Simulation summary

AgNbO3 in Cmcm | r2SCAN shifted to the HSE06 gap | refractive index n (λ → ∞) 2.49 | electronic part of the relative permittivity (εel) 6.20 | index of refraction n for 589 nm light 2.69 | long-wavelength birefringence 0.009 | optical birefringence at 589 nm 0.040 | direct absorption edge (α = 1 μm⁻¹) 2.47 eV
MnF4 in Pnma | r2SCAN+U+rVV10 shifted to the HSE06 gap | refractive index n (λ → ∞) 1.69 | electronic part of the relative permittivity (εel) 2.84 | index of refraction n for 589 nm light 1.72 | long-wavelength birefringence 0.100 | optical birefringence at 589 nm 0.102 | Abbe number Vd 24
Ba5Sn2As6 in Pbam | r2SCAN+rVV10 shifted to the HSE06 gap | refractive index n (λ → ∞) 3.24 | electronic part of the relative permittivity (εel) 10.5 | index of refraction n for 589 nm light 3.53 | long-wavelength birefringence 0.066 | optical birefringence at 589 nm 0.276 | direct absorption edge (α = 1 μm⁻¹) 0.80 eV
BiIn2Se4 in P4/nnc | r2SCAN+rVV10 shifted to the HSE06 gap | refractive index n (λ → ∞) 2.86 | electronic part of the relative permittivity (εel) 8.19 | index of refraction n for 589 nm light 3.24 | long-wavelength birefringence 0.076 | optical birefringence at 589 nm 0.132 | direct absorption edge (α = 1 μm⁻¹) 2.61 eV
CsRb2GaO3 in C2/m | r2SCAN shifted to the HSE06 gap | refractive index n (λ → ∞) 1.73 | electronic part of the relative permittivity (εel) 3.00 | index of refraction n for 589 nm light 1.76 | long-wavelength birefringence 0.031 | optical birefringence at 589 nm 0.034 | Abbe number Vd 33
AgBiCdF6 in P-6 | r2SCAN shifted to the HSE06 gap with spin–orbit coupling | refractive index n (λ → ∞) 1.80 | electronic part of the relative permittivity (εel) 3.23 | index of refraction n for 589 nm light 1.83 | long-wavelength birefringence 0.022 | optical birefringence at 589 nm 0.022 | Abbe number Vd 38
C14H18BrF2NO3 in P2_1 | r2SCAN+rVV10 shifted to the HSE06 gap | refractive index n (λ → ∞) 1.63 | electronic part of the relative permittivity (εel) 2.65 | index of refraction n for 589 nm light 1.65 | long-wavelength birefringence 0.158 | optical birefringence at 589 nm 0.175 | Abbe number Vd 36
Li8SiO6 in P6_3cm | r2SCAN shifted to the HSE06 gap | refractive index n (λ → ∞) 1.59 | electronic part of the relative permittivity (εel) 2.53 | index of refraction n for 589 nm light 1.60 | long-wavelength birefringence 0.010 | optical birefringence at 589 nm 0.011 | Abbe number Vd 61